When a single Mg adatom at an A step (with a square microfacet) of Mg(0001) is calculated with transition-state theory on r2SCAN+rVV10 (remark: this method missed its lab check on barriers; only a scale, as the barrier is under 3 kT), the step-down hop rate per path at 400 °C is 2.6e+11 s⁻¹.
When an O atom (bonded to 4 Zn; 3.75 Å from the defect) at interstitial H (charge -1; as a hydroxyl; nearest metals Ga at 2.4 Å, Zn at 2.4 Å, Zn at 2.8 Å, Zn at 3.0 Å and Zn at 3.1 Å) in amorphous GaZnO_x (Ga/Zn = 1/5) is calculated with LAK on r2SCAN geometries (remark: such values missed their lab check; a learned potential made the glass; metals trap two of the electrons, and in HSE06 such forms are almost never as stable as charge +1; includes a lasting rearrangement of the glass), the ¹⁷O QCC (C_Q) is 1.46 MHz.
When the reaction O-H* + O-SiH2Me* → (O)2SiHMe* + H2 (later ligand exchange; following O-H* + SiH3Me → O-SiH2Me* + H2; the grafted Si is bonded to one O of the surface) on amorphous SiO2 with 4.1 OH per nm² (1.45 nm² cell) is calculated with ωB97M-V//r2SCAN+rVV10 with a CCSD(T) cluster correction (remark: r2SCAN+rVV10 missed its lab check on barriers; one patch of a glass that a learned potential made), the ΔE‡ is 1.63 eV and the reverse barrier height with respect to the products in their adsorbed state is 2.44 eV.
We ran r2SCAN on Ti_i at the core of the undissociated screw dislocation in cubic Ge (germanium) (space group Fd-3m) (Burgers vector 1/2⟨110⟩, line along ⟨110⟩, core structure: glide set, reconstructed with a double period, one defect per 16.1 Å of line) and found that its distance between Ti and its closest neighboring atom at the core, charge -1 is 2.43 Å, its Löwdin charge on Ti at the dislocation core in charge state -1 is 0.80 e, its local magnetic moment of Ti at the dislocation core, charge state -1 (Hirshfeld partitioning) is 0.41 μ_B, its separation between the most favourable binding site and the centre of the dislocation core in charge state -1 is 3.5 Å and its ΔV/V (Voronoi) of its most favorable site in the clean core (q = -1) is 1.8 %.
When AlSb (F-43m) with Zn on 3.12% of the Al sites (5.4×10²⁰ cm⁻³) (periodic array of neutral dopants, at the undoped r2SCAN+rVV10 lattice, no spin-orbit coupling) is calculated with LAK on r2SCAN geometries (remark: the same calculation in HSE06 missed its lab check), the theoretical doping-induced band gap change between the host-like band edges is -0.045 eV.
We ran DD-PBE0 on O at an interstitial site in amorphous In-Ga oxide (In:Ga = 1:1 at. ratio) (site whose q = 0 relaxed structure is a peroxide, cation distances 2.00 Å (Ga) and 2.16 Å (In) for one O, 2.22, 2.34 and 2.53 Å (all In) for the other) (remark: a learned potential made the glass; not checked against measurements, and a related check on crystals missed; one site in one model; includes a lasting rearrangement of the glass) and found that its E_CBM - E(−2/0) is 1.64 eV and its E(−2/0) - E_VBM is 2.07 eV.
When substitutional gold on the germanium site (Au_Ge) in argutite (germanium dioxide) (charge -1, spin 1, about D2h symmetry, nucleus: O with 2 Ge at 1.82 to 1.84 Å and 1 Au at 2.08 Å, 2.08 Å from the atom with the most spin, mean of 4 alike) is calculated with PBEsol on HSE06 geometries, the Fermi contact hyperfine coupling a_iso of ¹⁷O is -40.5 MHz, the ¹⁷O anisotropic HFCC A_aniso (A∥ = A_iso + 2A_aniso) is -13.0 MHz, the e²qQ/h for ¹⁷O is 8.23 MHz and the Voronoi spin population of the atom is 0.154 electrons.
When a silicon vacancy defect next to substitutional phosphorus on the silicon site (Vac_Si–P_Si) in 4H-silicon carbide (h and k Si sites, moment 3 μB for q = 0 and 2 μB for q = -1, metastable structure for q = -1) is calculated with HISS + one-dimensional multiphonon theory with HSE06 coupling (remark: the spin is unsure; from an extrapolated curve; other routes probably dominate; such values missed their lab check badly, and real capture can be far faster), the direct multiphonon hole capture cross-section at 300 K, charge state -1 is 3.4e-24 cm².
We ran r2SCAN+rVV10//rev-vdW-DF2 on the reaction Al(C2H5)2(CH3O)* → Al(C2H5)2* + CH3O* on Al-terminated D0₂₃-ZrAl3(110) (remark: the same calculation in rev-vdW-DF2 missed its lab check; a reactant or product has no intact minimum) and found that its Ea from the adsorbed reactant is 0.57 eV and its transition-state energy relative to the gas-phase reactant is -1.71 eV.
We ran B2GP-PLYP-D3(BJ)//ωB97X-D3(BJ) on the gas-phase dissociation Co(CO)2(NO)(NMe3) → Co(CO)2(NMe3) + NO (remark: not checked against measurements; spin-contaminated) and found that its bond dissociation energy at 0 K is 2.21 eV.
When a gain peak (mostly the antisymmetric N-H stretch of hydrogen-bonded NH2 bonded to Si) in the infrared difference spectrum (after less before, reacting groups only, field normal to the surface, 20 cm-1 line width) of the step Ru(chd)(CO)3 → Ru(chd)(CO)2* + CO (chd = 1,3-cyclohexadiene) on β-Si3N4(0001) with 6.0 NH2 and 6.0 NH per nm² (1.5 nm² cell) is calculated with r2SCAN+rVV10 (remark: not checked against measurements; the product may have lower forms), the per-cell gain in infrared absorption intensity, given as that of one equally tall line is 33 km/mol.
We ran r2SCAN+rVV10//rev-vdW-DF2 on the reaction H2O2* → OOH* + H* on Ir(111) precovered with 1.9 (MeCp) per nm² (1.61 nm² cell) (remark: the same calculation in rev-vdW-DF2 missed its lab check on clean surfaces' barriers) and found that its Ea from the adsorbed reactant is 0.45 eV.
We ran B3LYP-D4/C-PCM on the first transition state in the aqueous cleavage of the Si-Si bond of SiHF2-SiH3 (a cluster model of silicon) by water (helped by NH3) (3 further explicit waters, etchant at 1 mol/L, associative path; at this point: Si-O forms and 2 H transfers) and found that its Si–Si distance to the leaving group is 2.350 Å, its absolute value of the imaginary frequency is 601 1/cm, its interatomic distance r(Si-O) for the developing bond is 1.945 Å and its entering group–reaction centre–leaving group angle is 89 °.
When a Zn atom (bonded to 3 O and 1 H; to 4 O without the defect; 1.78 Å from the defect) at an O vacancy with one H 3.8 Å away (charge -1; as H on metal; the missing O was bonded to 1 Ga and 2 Zn; the metals nearest to the vacant site are In at 1.6 Å, In at 1.8 Å, Zn at 1.9 Å, Zn at 3.5 Å and In at 3.6 Å) in amorphous indium gallium zinc oxide with an atomic ratio of In:Ga:Zn = 5:1:3 is calculated with HSE06 on r2SCAN geometries (remark: such values missed their lab check; a learned potential made the glass; it may ionize in a larger cell; metals trap two of the electrons, and in HSE06 such forms are almost never as stable as charge +1), the C_Q (e²qQ/h) of ⁶⁷Zn is -26.5 MHz.
We ran r2SCAN+rVV10 on AlEt3 adsorbed on aminated monoclinic HfO2(001), with 3.8 bridging NH2 and 3.8 bridging OH per nm² (0.95 intact molecules per nm²) (remark: the surface is metastable, as it has a lower form) and found that its net charge of the adsorbed species by Bader partitioning is 0.04 e and its vacuum-level change caused by the adsorbate is 0.85 eV.
When an O vacancy (3.9 Å into the amorphous ZrO2 from the electrode's outer plane; nearest its centre are O at 0.6 Å, Zr at 1.9 Å and Zr at 2.1 Å) in a stack of TiN(001)/amorphous ZrO2/TiN(001) with an excess of 5.2 O atoms nm⁻² is calculated with PBEsol on r2SCAN geometries (remark: atoms' shifts narrowly missed their lab check; one small model of the interface; includes a wider rearrangement of the stack; atoms move off their sites; the defect has rebonded away from its first site), the defect-induced initial-state O 1s core-level shift for one atom 0.6 Å from the defect center is 0.29 eV, the defect-induced initial-state Zr 3d core-level shift for one atom 1.9 Å from the defect center is 0.42 eV, the defect-induced initial-state Zr 3d core-level shift for one atom 2.1 Å from the defect center is 0.10 eV, the defect-induced initial-state Zr 3d core-level shift for one atom 2.5 Å from the defect center is 0.18 eV, the defect-induced initial-state O 1s core-level shift for one atom 2.5 Å from the defect center is 0.19 eV and the defect-induced initial-state O 1s core-level shift for one atom 2.6 Å from the defect center is 0.11 eV.